reaction Ru(acac)2(CO)2* + O* → Ru(acac)(CO)2* + CH3C(O)2CHC(CH3)O* on Ru(10-15) precovered with 5.9 O per nm², 1.69 nm² cell, acac: acetylacetonate by rev-vdW-DF2 (remark: this method missed its lab check on clean surfaces' barriers; the layer rearranges into a higher form than its reference, and a lower one may exist; the barrier may be too high, as the path starts above the reactants' lowest state; the saddle has no imaginary mode on a rigid slab; the search may have missed a lower arrangement of the layer; DFT didn't follow the whole path) → activation barrier from the separately adsorbed reactants 2.26 eV
PtF6* + Si* → PtF5* + SiF* on Pt(111) by RPBE//rev-vdW-DF2 (remark: the saddle is only one stage's, and another may be higher; a lower minimum lies just before the saddle; DFT didn't follow the whole path) → activation barrier from the separately adsorbed reactants 0.04 eV
the reaction Ti(N(CH3)2)* + H* → Ti* + HN(CH3)2* on Si/Ti-terminated Ti5Si3(0001) by optB88-vdW//rev-vdW-DF2 (remark: the same calculation in rev-vdW-DF2 missed its lab check; the program warned about an electronic state; the saddle is only one stage's, and another may be higher; DFT didn't follow the whole path) → activation barrier from the separately adsorbed reactants 2.01 eV
NH3* + Cl* → NH2* + HCl* on Al/Cu-terminated θ-CuAl2(101) by rev-vdW-DF2 (remark: this method missed its lab check) → activation barrier from the separately adsorbed reactants 1.42 eV
reaction Zr(CH3O)(MeCp)2(CH3)* + H* → Zr(MeCp)2(CH3)* + CH3OH* on Al-terminated D023-ZrAl3(110) by rev-vdW-DF2 (remark: this method missed its lab check; the saddle is only one stage's, and another may be higher; the barrier may be too low, as DFT didn't follow the whole path; DFT didn't follow the whole path) → activation barrier from the separately adsorbed reactants 2.30 eV
the reaction MoCp2Cl2* + Si* → MoCp2Cl* + SiCl* on Mo(110) precovered with 11.4 Si per nm², 1.75 nm² cell by r²SCAN+rVV10//rev-vdW-DF2 (remark: the same calculation in rev-vdW-DF2 missed its lab check on clean surfaces' barriers; the surface itself rearranges) → activation barrier from the separately adsorbed reactants 1.04 eV
Si3H8* + Cl* → SiH3SiH2SiH2* + HCl* on the Si-terminated HfSi(210) surface (b < c < a) by RPBE//rev-vdW-DF2 (remark: an adsorbate has partly split; a reactant or product has no intact minimum) → activation barrier from the separately adsorbed reactants 1.86 eV
reaction RhCp(CO)2* + O* → RhCp(CO)* + CO2* on Rh(211) precovered with 7.9 O per nm², in-plane cell area 1.78 nm² by optB88-vdW//rev-vdW-DF2 (remark: the same calculation in rev-vdW-DF2 missed its lab check on clean surfaces' barriers; the layer rearranges into a higher form than its reference, and a lower one may exist; an adsorbate's ring lies on the surface, and has nearly left its metal; the barrier may be too low, as DFT didn't follow the whole path) → activation barrier from the separately adsorbed reactants 1.43 eV
reaction of adsorbed cyclo[CCHCHCH(O)CHCH] with adsorbed O to adsorbed cyclo[CCCHCH(O)CHCH] and OH on Ir(100) by rev-vdW-DF2 (remark: this method missed its lab check; the barrier may be too low, as DFT didn't follow the whole path) → activation barrier from the separately adsorbed reactants 1.29 eV
surface reaction of adsorbed Si3H8 with adsorbed Br, giving adsorbed SiH3SiH2SiH2 and HBr, on Si-terminated tetragonal WSi2(112) carrying 6.4 pre-adsorbed Br per nm², in-plane cell area 1.24 nm² by r²SCAN+rVV10//rev-vdW-DF2 (remark: the same calculation in rev-vdW-DF2 missed its lab check on clean surfaces' barriers; the surface itself rearranges; the layer rearranges into a higher form than its reference, and a lower one may exist; the layer has a lower arrangement that the search missed; the barrier may be too high, as the path starts above the reactants' lowest state) → activation barrier from the separately adsorbed reactants 2.49 eV
surface reaction HCl* + O* → OH* + Cl* on the Al-terminated Ni2Al3(10-11) surface by r²SCAN+rVV10//rev-vdW-DF2 (remark: the same calculation in rev-vdW-DF2 missed its lab check; the top lies below the separated reactants or products) → activation barrier from the separately adsorbed reactants -0.04 eV
the reaction WCl5* + AlH3* → AlH3Cl* + WCl4* on W(110) by rev-vdW-DF2 (remark: this method missed its lab check; close to its periodic image, so may depend on the cell's size; only an estimate, as no saddle converged) → activation barrier from the separately adsorbed reactants 0.10 eV